Computed values

transition-state theory on HSE06-D3(BJ)//r2SCAN+rVV10 run on amorphous SiO2 surface bearing 4.1 OH groups per nm², reaction O-H* + MoO2Cl2 → O-MoO2Cl* + HCl at a full inhibitor layer of bis(dimethylamino)dimethylsilane (bound by SiMe2(NMe2)2 + H* → SiC4H12N* + C2H7N; 2.1 per nm²), 1.45 nm² cell, gas at 10 Pa (remark: not checked against measurements; one patch of a glass that a learned potential made; the slab has a lower form; with estimated vibrations) finished: activation energy of the reaction from the adsorbed state, from the local Arrhenius slope at 400 °C = 0.89 eV, log10 of the rate constant from the adsorbed state in s⁻¹ at 400 °C = 6.5, log10 of the backward rate constant (s⁻¹) at 400 °C = 11.0, log10 of the fraction of impinging molecules that react at 400 °C = -5.1